First-principles data

According to GGA-PBEsol, lithium silver chloride (LiAgCl₂) [Pmn2₁] has an electron band mass of 0.43 m_e.
According to GGA-PBE, niobium cobalt aluminum sulfide (Nb₂CoAlS₂) [Pm] (-1.5% uniaxial strain along [100]) has a largest Nb–ligand distance in the first coordination shell of 2.784 Å and an average lateral strain of 0.364 %.
According to PET-MAD-S 1.6 (machine-learned potential), Ti4TaW3C4 [Cm] (+3% biaxial strain in the (001) plane, other dimensions held) has an E_strained − E_unstrained of 34.44 meV atom⁻¹ and an avg. in-plane stress (+ = tension) of 13.50 GPa.
According to WC, SnHfSiO6 [P2] (remark: doubtful: it includes the strain energy of another functional's geometry) has a formation energy per atom of -2.4 eV/atom.
According to GGA-PBE, Ge₃C [P3m1] (+1.6% biaxial strain in the (0001) plane) has a calculated band gap E_g of 0.0 eV.
In experiments on Fe3Al (ordered bcc, Fm-3m) at ambient pressure, the ordered moment is 2.14 μB (for Fe, Fe site with eight Fe neighbours). According to revTPSS, Fe3Al [P63/mmc] (at 12 GPa) has a density of electronic states g(E) within roughly 0.2 eV on either side of the Fermi level of 0.722 states/eV per atom, a spin polarization P close to the Fermi level of -0.78 % and a maximum local spin moment of 2.108 μB.
At the PET-OMat-S+D3(BJ) (machine-learned potential) level, W₂Se₃Te [Imm2] shows a minimum optical phonon frequency ω_min at the Γ point (imaginary modes negative) of 20.18 1/cm.
At the PBE+D3(BJ) level, MoWS₂Se₂ [P3m1] (+1% biaxial strain in the (0001) plane) shows a volume per atom of 19 Å³ per atom.
At the GGA-PBE level, aluminum lutetium oxide (AlLuO₃) [P3m1] shows a formation energy per atom of -3.1 eV/atom.
According to GGA-PBE, gallium aluminum nitride (GaAlN₂) [Ima2] has a volume per atom of 11 Å³ per atom.
According to PET-OMat-S (machine-learned potential), tungsten molybdenum rhenium sulfide (W₂MoReS₈) [P6̄m2] (remark: doubtful: it includes the strain energy of another functional's geometry) has a formation energy per atom of -0.7 eV/atom.
According to GLLB-SC, MgGeTi2O6 [R3] (remark: doubtful) has an electron band mass of 2.70 m_e.
At the GGA-PBE level, MgCuPCl [Pmm2] shows a volume per atom of 23 Å³ per atom.
At the GFN1-xTB (tight binding) level, Al₄P₃As [Cm] (remark: without LO-TO splitting) shows a highest phonon wavenumber at q = 0 (without LO–TO splitting) of 395 1/cm.
According to vdW-DF-C09, W₂SSe₃ [P3m1] (-0.5% uniaxial strain along [1-100]) has an orientationally averaged effective hole mass (harmonic average) of 0.785 m_e, an E_strained − E_unstrained of 0.312 meV atom⁻¹ and a σ_uniaxial (tensile > 0) of -1.028 GPa.
At the GGA-PBE level, Nb₂VCN₂ [Immm] (remark: doubtful) shows a density of electronic states g(E) within roughly 0.2 eV on either side of the Fermi level of 0.571 states/eV per atom.
At the r²SCAN level, NaCl-type tin monoarsenide (at 1 GPa) shows a density of electronic states g(E) within roughly 0.2 eV on either side of the Fermi level of 0.299 states/eV per atom and a mean Fermi speed of 15.44 10⁵ m/s.
At the RPBE level, NaReO4 [I41/a] (on the lattice of AgReO4) shows an electron band mass of 3.60 m_e.
At the PET-OMat-S (machine-learned potential) level, nickel bismuth bromide (Ni₂BiBr) [P4̄m2] shows an elastic constant C44 of 6.56 GPa, a Voigt-Reuss-Hill Poisson ratio ν_VRH of 0.406, a polycrystalline longitudinal sound velocity of 2.970 km/s, a polycrystalline transverse sound velocity of 1.184 km/s and a Θ_D (elastic) of 142.5 K.
At the GGA-PBE level, Al₂Sr₄PN [Amm2] (on the lattice of Sr4In2PN) (remark: doubtful: the average over energy may be far from the value at the Fermi level itself, and can even change the other way) shows a density of electronic states g(E) within roughly 0.2 eV on either side of the Fermi level of 0.524 states/eV per atom.
According to GGA-PBEsol, NaH₂N [I4̄] (remark: doubtful) has an orientationally averaged effective hole mass (harmonic average) of 4.320 m_e.
At the LDA level, iron niobium telluride (FeNbTe₄) [P2/m] shows a calculated band gap E_g of 0.0 eV.
At the WC level, HfZn₂SiO₆ [R3] shows a formation energy per atom of -2.5 eV/atom.
According to GGA-PBEsol, barium calcium zirconium oxide (BaCaZr₂O₆) [Fm3̄m] has a minimum optical phonon frequency ω_min at the Γ point (imaginary modes negative) of -193.4 1/cm.